Computed values

Pb4SSe2Te in R3m, R3m order with 10% unlike pairs by DFT-LDA (remark: doubtful: it includes the strain energy of another functional's geometry) => energy relative to the R3m order with 20% unlike pairs 0.878 meV/atom